Compound & Space group & System & Functional & Remark & Result & expt. \\
\hline
monoclinic Cu2Ni2TeO6 & C2/m, no. 12 & - & r²SCAN+U & - & incompressibility 116 GPa & - \\
monoclinic K2Ba6CuTa3Nb6O30 & P2/m, no. 10 & - & DFT-r2SCAN & - & computed band gap 1.37 eV & - \\
Al2V4O13 & P-1 & - & DFT-r2SCAN & - & computed band gap 2.69 eV & - \\
orthorhombic Pt3In2 & Pnma, no. 62 & neutral platinum vacancy defect, Pt-rich conditions & DFT-r2SCAN & - & E_f 0.52 eV & - \\
SrAg2Si2 & I4/mmm & - & r²SCAN+rVV10 & - & density 5.99 g cm⁻³; formation energy ΔE_cp relative to the most competing phases 6 meV per atom; cohesion energy 3.90 eV per atom; electronic density of states at the Fermi level N(E_F) 0.27 per eV per atom & density 5.94 g/cm³ (ThCr2Si2 type, X-ray density, X-ray diffraction) \\
tetragonal MgRe2Al & P4mm, no. 99 & - & DFT-r2SCAN & - & magnetization M 0.00 μB per atom & - \\
orthorhombic Tm2YSiO5N & Cmc21, no. 36 & - & DFT-HSE06 & 4f levels left out & computed band gap 5.70 eV & - \\
tetragonal KTlIn2Se4 & P4/mcc, no. 124 & - & DFT-HSE06 & - & computed smallest valence-to-conduction band separation at the same k-point 2.81 eV; computed electronic band gap E_g with SOC included 2.43 eV & - \\
orthorhombic MgGa2S4 & Pnma, no. 62 & - & r²SCAN+rVV10 & - & magnetization M 0.00 μB per atom & - \\
cubic ordered Mg0.75Zn0.25O & I-43m, no. 217 & lithium on the magnesium site & r²SCAN, against HSE06's band edges & - & dopant acceptor ionisation energy from the valence-band edge 1.06 eV; deepest defect transition level, from the nearer of the VBM and CBM 1.06 eV & - \\
monoclinic InSnTe3 & P21/m, no. 11 & - & optB88-vdW & - & heat of formation -0.24 eV per atom & - \\
trigonal Ba24HgHf5O36 & P-3, no. 147 & - & r²SCAN0 & - & computed band gap 2.86 eV & - \\
rhombohedral Sc2TaS6 & R-3, no. 148 & (0001) slab & r²SCAN+D4 & - & surface energy σ 0.17 J m-2 & - \\
monoclinic AsSe2 & C2, no. 5 & - & r²SCAN+rVV10 & - & density 4.86 g cm⁻³; formation energy ΔE_cp relative to the most competing phases 23 meV per atom; cohesion energy 2.91 eV per atom & - \\
CaIrIn4 & Pmma & (211) surface & DFT-r2SCAN & - & WF 4.02 eV & - \\
Sr15AcCr15AtO64 & P1 & - & DFT-PBEsol & - & density 4.45 g cm⁻³; formation energy ΔE_cp relative to the most competing phases 28 meV per atom & - \\
tetragonal Pb15TcO16 & P4mm, no. 99 & - & r²SCAN+rVV10 & - & heat of formation -1.22 eV per atom & - \\
KPtGa4Ge2 & Pmm2 & (011) surface & r²SCAN+rVV10 & - & surface energy σ 0.84 J m-2 & - \\
Nb4Al4Si7C14 & P3m1 & - & DFT-r2SCAN & - & heat of formation -0.32 eV per atom & - \\
cubic FeNi4Cd & F-43m, no. 216 & - & DFT-r2SCAN & - & incompressibility 170 GPa & - \\
trigonal BaPb2TeSe2 & P-3m1, no. 164 & - & DD-r²SCANH with spin-orbit coupling & - & computed band gap 1.22 eV & - \\
Mn3Co4Al & I4/mmm & (211) surface & DFT-r2SCAN & - & WF 4.04 eV & - \\
monoclinic NaSr3GaAs2Te2 & P21/c, no. 14 & - & DFT-HSE06 & - & computed band gap 1.82 eV & - \\
tetragonal Ta5Se2 & I4/mmm, no. 139 & - & optB86b-vdW & - & elongation of the equilibrium crystal shape 1; degree of flatness of the equilibrium particle shape 6.29; Wulff area ratio A_{hkl}/A_total for the dominant form 76 %; weighted surface energy of the Wulff shape 0.64 J m-2; formation energy of a 5 nm nanoparticle -0.234 eV per atom; particle sphericity from the Wulff construction 0.56 & - \\